Computed values

We ran DFT (PBEsol) on Ir3Fe in P4/mmm, No. 123 and found that its lattice constant a is 3.769 Å, its unit-cell parameter c is 3.763 Å, its crystallographic density D_x is 19.65 g/cm³, its mean NN distance is 2.663 Å, its minimum distance from Fe to its nearest neighbors is 2.663 Å and its distance from iron to the furthest atom in its first coordination sphere is 2.665 Å. When Ir3Fe (chengdeite, Pm-3m) is measured, the density is 19.3 g/cm³ (X-ray density). When zinc-blende SrO in F-43m is calculated with r2SCAN meta-GGA, the lattice constant a is 5.584 Å, the crystallographic density D_x is 3.952 g/cm³ and the mean NN distance is 2.418 Å. When SrO (Fm-3m) is measured, the density is 5.04 g/cm³.